Computed values

Formula, Symmetry, System, Method, Remark, Result
SnCu2Te3, "Cm, monoclinic", "selenium on the tellurium site (SeTe) (next to 3 Cu and 1 Sn), 1 in 15", DFT (LDA), doubtful: it includes the strain energy of another functional's geometry, substitutional energy -0.32 eV
Al3CoNb2, -, "(10-10)-oriented film, about 13 Å thick (on the ordered crystal's own axes), with Si for the outermost Al", DFT-r2SCAN, -, work function φ 3.94 eV
Pd5Fe4, "I4/mmm, tetragonal", "manganese on the iron site (MnFe), 1 in 12", DFT-r2SCAN, -, density of electronic states g(E) within roughly 0.4 eV on either side of the Fermi level 0.658 states/eV per atom; spin polarisation in the vicinity of the Fermi level -58.18 %; net μ_spin per cell 43.17 Bohr magnetons; maximum site-projected spin moment 4.028 Bohr magnetons
Cd4BeSSe4, "R3m, rhombohedral", -, DFT-r2SCAN, -, cell length a 4.154 Å; c lattice constant 51.74 Å
Al2GaSc3N6, "Cm, monoclinic", -, PET-MAD-S 1.6 (machine-learned potential), -, bulk modulus B0 157 GPa
Bi2ZnO4, "C2/m, monoclinic", -, DFT-r2SCAN, -, cell length a 10.32 Å; lattice constant b 3.416 Å; c lattice constant 6.657 Å
TiCdBaSe4, "P21/m, monoclinic", -, DFT-PBEsol, -, "cell length a 6.271 Å; lattice constant b 7.275 Å; c lattice constant 8.748 Å; crystal density 5.284 g/cm^3; average nearest-neighbor distance 2.534 Å; ∠(a, c) of the conventional cell 104.9 degrees"
NbZrO4, "C2/m, monoclinic", "(001) slab, 12.8 Å film", DFT-PBEsol, "doubtful: a missing or small moment may come from starting with too little spin, or none", surface energy σ 0.76 J/m^2
BiKO2, "C2/c, monoclinic", "(100) slab, 12.8 Å film", DFT-r2SCAN, -, "calculated direct gap Eg,dir 2.333 eV"
ZnCdBa2O2S2, "P3m1, trigonal", -, DFT-HSE06, -, cell length a 4.130 Å; c lattice constant 12.33 Å; crystal density 5.000 g/cm^3; average nearest-neighbor distance 2.270 Å; minimum atomic pair distance r_min 1.885 Å
Zr2Hf2S3Se5, "P1, triclinic", "neutral sulfur-site vacancy (VS) (site 2 of 3), 48-atom cell", r2SCAN+D3(BJ), "doubtful: the moment doesn't fit the electron count, so bands are partly filled on this k-mesh", net μ_spin per cell 1.024 Bohr magnetons; maximum site-projected spin moment 0.221 Bohr magnetons
MoSc3N4, "P2/c, monoclinic", "boron on the nitrogen site (BN) (next to 1 Mo and 5 Sc), 1 in 16", DFT (LDA), -, density of electronic states g(E) within roughly 0.4 eV on either side of the Fermi level 0.223 states/eV per atom
HgZn2MgSTe3, "Amm2, orthorhombic", -, AM05, doubtful: it includes the strain energy of another functional's geometry, formation energy per atom -0.43 eV atom⁻¹
TcNa2I6, "R-3, rhombohedral", "bromine on the iodine site (BrI), 1 in 24", DFT-HSE06, doubtful: it includes the strain energy of another functional's geometry, substitutional energy -0.87 eV
Ga2PdSc3, "P4/mmm, tetragonal", "(101) slab, 12.6 Å film", DFT-PBEsol, -, surface energy σ 1.66 J/m^2
GaTi, "P-1, triclinic", "neutral hydrogen interstitial (H_i), 32-atom cell, Ti-rich", DFT-r2SCAN, -, E_form -0.49 eV
ZrCuNaS3, "Cmcm, orthorhombic", "cobalt on the copper site (CoCu), 1 in 6", M11, -, net μ_spin per cell 2 Bohr magnetons; maximum site-projected spin moment 2.022 Bohr magnetons
Zn2Pd3Pt2, -, "(100)-oriented film, about 13 Å thick (on the ordered crystal's own axes), with Ni for the outermost Pd", DFT-PBEsol, "doubtful: the average over energy may be far from the value at the Fermi level itself, and can even change the other way", density of electronic states g(E) within roughly 0.2 eV on either side of the Fermi level 0.876 states/eV per atom
L10 NiFe, P4/mmm, "Ir substituting for Fe, 1 in 16", DFT-r2SCAN, -, density of electronic states g(E) within roughly 0.4 eV on either side of the Fermi level 0.611 states/eV per atom; spin polarisation in the vicinity of the Fermi level -51.90 %; net μ_spin per cell 54.86 Bohr magnetons; maximum site-projected spin moment 3.010 Bohr magnetons
Al3NiCeSi, "Cm, monoclinic", -, DFT (LDA), "doubtful: the average over energy may be far from the value at the Fermi level itself, and can even change the other way", density of electronic states g(E) within roughly 0.4 eV on either side of the Fermi level 1.380 states/eV per atom
wurtsalt ZnZrN2, P3m1, "(11-20) surface, 9.8 Å film", HISS, doubtful: it includes the strain energy of another functional's geometry, surface energy σ 1.66 J/m^2
RuWHfC, "P-6m2, hexagonal", "neutral ruthenium-site vacancy (VRu) (next to 6 Hf and 6 Ru), 32-atom cell", MGGAC, -, density of electronic states g(E) within roughly 0.4 eV on either side of the Fermi level 0.536 states/eV per atom
Hg2CdS3, "Cc, monoclinic", -, DFT-HSE06, -, minimum atomic pair distance r_min 2.548 Å
Mg2BaSb2, "C2/c, monoclinic", "neutral magnesium-on-antimony antisite (MgSb), 40-atom cell", DFT (LDA), "doubtful: a missing or small moment may come from starting with too little spin, or none", net μ_spin per cell 0.000 Bohr magnetons; maximum site-projected spin moment 0.000 Bohr magnetons
Ni4Ir3, "I4/mmm, tetragonal", -, DFT-PBEsol, -, density of electronic states g(E) within roughly 0.4 eV on either side of the Fermi level 1.534 states/eV per atom
Ti7ScAs8, "Cm, monoclinic", -, BEEF-vdW, -, calculated energy gap 0.00 eV
SnPb2Mg2S5, "R-3m, rhombohedral", "(11-20) slab, 5.9 Å film", DFT-PBEsol, -, average nearest-neighbor distance 2.558 Å; film thickness measured between the outermost atomic centers 4.644 Å; minimum atomic pair distance r_min 2.402 Å
YPSe4, P-1, "S substituting for Se (site 1 of 4), 1 in 16", r2SCAN+D3(BJ), -, cell length a 6.643 Å; lattice constant b 6.830 Å; c lattice constant 7.102 Å; mean dopant–nearest-neighbour distance 2.067 Å; relative variation of the volume per atom -1.100 %
VTiCrSe4, "P1, triclinic", "neutral vanadium-on-titanium antisite, 35-atom cell", DFT-r2SCAN, -, density of electronic states g(E) within roughly 0.4 eV on either side of the Fermi level 0.356 states/eV per atom; spin polarisation in the vicinity of the Fermi level 85.13 %; net μ_spin per cell 36 Bohr magnetons; maximum site-projected spin moment 3.236 Bohr magnetons
UBaSi2O8, "Cmcm, orthorhombic", "neutral oxygen-site vacancy (VO) (site 3 of 5), 24-atom cell", DD-r2SCANH, -, calculated energy gap between occupied and unoccupied states 2.960 eV; net μ_spin per cell 2 Bohr magnetons
Cu2Mg2Ba3Sb4, "P-3m1, trigonal", "neutral copper-site vacancy (VCu), 44-atom cell, from the pure elements", DFT (LDA), doubtful: it includes the strain energy of another functional's geometry, E_form 0.12 eV
Pt2CuAl, Pmmm, -, optB88-vdW, -, density of electronic states g(E) within roughly 0.4 eV on either side of the Fermi level 0.242 states/eV per atom